DFT results

formula	method	remark	result
IrO₂ on top of Si(110)	r²SCAN with HSE06 band edges	this method failed a lab check: a barrier's change between two nitrides or other such compounds on Si or Ge	n-type Schottky barrier height 0.360 eV; p-type Schottky barrier height 0.759 eV
In on top of InGaAs₂(110)	r²SCAN with HSE06 band edges	this method failed a lab check: a barrier's change between two contacts on one III–V crystal; this method failed a lab check: a barrier's change between two nitrides or other such compounds on Si or Ge	n-type Schottky barrier height 0.104 eV; p-type Schottky barrier height 0.415 eV
tetragonal Rb₂HgO₂(001) contacted by cubic YP(100), coincidence cell 2	r²SCAN+rVV10 with HSE06 band edges	this method failed a lab check: a barrier's change between two metals on one substrate	n-type Schottky barrier height 2.59 eV; p-type Schottky barrier height 0.806 eV
TiN on Ga2AsP(110)	r²SCAN with HSE06 band edges	this method failed a lab check: a barrier's change between two contacts on one III–V crystal; this method failed a lab check: a barrier's change between two nitrides or other such compounds on Si or Ge	n-type Schottky barrier height 0.701 eV; p-type Schottky barrier height 1.11 eV
rhombohedral RbDyO₂(101̄4) contacted by cubic Sc₃InN(110)	r²SCAN+rVV10 with HSE06 band edges	this method failed a lab check: a barrier's change between two metals on one substrate; 4f levels left out	n-type Schottky barrier height 0.811 eV; p-type Schottky barrier height 4.23 eV
InSe(0001) (P6₃/mmc) contacted by cubic YAg(110)	r²SCAN+rVV10 with HSE06 band edges	this method failed a lab check: a barrier's change between two metals on one substrate	n-type Schottky barrier height 0.841 eV; p-type Schottky barrier height 0.280 eV
rhombohedral MoS₂(0001) contacted by tetragonal YSi₂(001)	r²SCAN+rVV10 with HSE06 band edges	this method failed a lab check: a barrier's change between two metals on one substrate	n-type Schottky barrier height 0.353 eV; p-type Schottky barrier height 1.06 eV
I41md NbP(101) on P-3m1 CaMg2N2(0001)	r²SCAN+rVV10 with HSE06 band edges	this method failed a lab check: a barrier's change between two metals on one substrate	n-type Schottky barrier height 1.67 eV; p-type Schottky barrier height 1.64 eV
P63/mmc La(0001) on P63/mmc CuScO2(10-10)	r²SCAN+rVV10 with HSE06 band edges	this method failed a lab check: a barrier's change between two metals on one substrate	n-type Schottky barrier height 1.31 eV; p-type Schottky barrier height 2.34 eV
hexagonal SrIn₂P₂(0001) contacted by cubic Al(111)	r²SCAN+rVV10 with HSE06 band edges	this method failed a lab check: a barrier's change between two metals on one substrate	n-type Schottky barrier height 0.872 eV; p-type Schottky barrier height 0.130 eV
film of Ag(111) on CaF₂(111)	r²SCAN+rVV10 with HSE06 band edges	-	n-type Schottky barrier height 3.81 eV
GaTe monolayer/Nb(110)	r²SCAN+rVV10 with HSE06 band edges	this method failed a lab check: a barrier's change between two contacts, against spectra	n-type Schottky barrier height 0.626 eV; p-type Schottky barrier height 1.50 eV
tetragonal Sr₄P₂O(001) contacted by cubic Cu(110), coincidence cell 4	r²SCAN+rVV10 with HSE06 band edges	this method failed a lab check: a barrier's change between two metals on one substrate	n-type Schottky barrier height 0.0433 eV; p-type Schottky barrier height 1.86 eV
Fm-3m Ag(111) on P-3m1 SrZn2P2(10-11), fit 4	r²SCAN+rVV10 with HSE06 band edges	this method failed a lab check: a barrier's change between two metals on one substrate	n-type Schottky barrier height 0.691 eV; p-type Schottky barrier height 0.755 eV
monolayer HfS2 on VTe2	r²SCAN+rVV10 with HSE06 band edges	this method failed a lab check: a barrier's change between two contacts, against spectra	n-type Schottky barrier height 0.274 eV; p-type Schottky barrier height 1.78 eV
SiO₂(101) (P4₃2₁2) contacted by monoclinic Cu₆Sn₅(001)	r²SCAN+rVV10 with HSE06 band edges	this method failed a lab check: a barrier's change between two metals on one substrate	n-type Schottky barrier height 3.45 eV; p-type Schottky barrier height 4.14 eV